{"formula": "LuPdAs", "sg": "P-62m", "case": "p-type carriers", "xc": "r²SCAN + spin-orbit coupling", "remark": "The undoped crystal's own electrons and holes change the coefficient by 10 μV/K or more up to 10²⁰ per cm³ at 300 K, up to 10²¹ at 600 K and up to 10²¹ at 900 K, and the second set's often at heavier doping and lower temperature too. Those values, of which some even have their sign reversed, hang on the overlap, and on giving electrons and holes the same relaxation time. r2SCAN can close a real gap. HSE06 gives these bands no gap", "Seebeck coefficient at 900 K (doping 1e+18 per cm³) [μV/K]": -3, "Seebeck coefficient at 900 K (doping 1e+19 per cm³) [μV/K]": -2, "Seebeck coefficient at 900 K (doping 1e+20 per cm³) [μV/K]": 4, "Seebeck coefficient at 900 K (doping 1e+21 per cm³) [μV/K]": 38}
{"formula": "RbSb4F13", "sg": "I4/m", "case": "electrons", "xc": "HSE06 + spin-orbit coupling", "Seebeck coefficient at 900 K (doping 1e+18 per cm³) [μV/K]": -744, "Seebeck coefficient at 900 K (doping 1e+19 per cm³) [μV/K]": -545, "Seebeck coefficient at 900 K (doping 1e+20 per cm³) [μV/K]": -348, "Seebeck coefficient at 900 K (doping 1e+21 per cm³) [μV/K]": -157}
{"formula": "GeBr2F10", "sg": "P2_1/c", "case": "p-type carriers", "xc": "r²SCAN + spin-orbit coupling", "remark": "The holes are so heavy that they may hop rather than move in bands, which the calculation assumes", "Seebeck coefficient at 900 K (doping 1e+18 per cm³) [μV/K]": 851, "Seebeck coefficient at 900 K (doping 1e+19 per cm³) [μV/K]": 652, "Seebeck coefficient at 900 K (doping 1e+20 per cm³) [μV/K]": 454, "Seebeck coefficient at 900 K (doping 1e+21 per cm³) [μV/K]": 253}
{"formula": "LiP5", "sg": "Pna2_1", "case": "p-type carriers", "xc": "r²SCAN + spin-orbit coupling", "Seebeck coefficient at 900 K (doping 1e+18 per cm³) [μV/K]": 706, "Seebeck coefficient at 900 K (doping 1e+19 per cm³) [μV/K]": 509, "Seebeck coefficient at 900 K (doping 1e+20 per cm³) [μV/K]": 313, "Seebeck coefficient at 900 K (doping 1e+21 per cm³) [μV/K]": 135}